Simulation summary

| formula | symmetry | system | method | result |
|---|---|---|---|---|
| monoclinic Sr₂ZrRuO₆ | C2/m, No. 12 | - | DFT (PBE) | shortest O–neighbor distance in the first coordination shell 2.000 Å; maximum first-shell bond length around oxygen 2.088 Å |
| CdZnSn4O10 | Amm2 | -2% biaxial strain in the (010) plane | r2SCAN meta-GGA | average volume per atom 13 Å^3/atom |
| trigonal Ti₂SSe₂Te | P3m1, No. 156 | - | PBE+D3(BJ) | ΔHf -1.0 eV per atom |
| rhombohedral InAlO₃ | R3c, No. 161 | +2% biaxial strain in the (0001) plane | DFT (PBEsol) | hole effective mass mh* harmonically averaged over directions 1.997 m₀; E_strain 10.93 meV per atom; ⟨σ∥⟩ (tension positive) 8.671 GPa |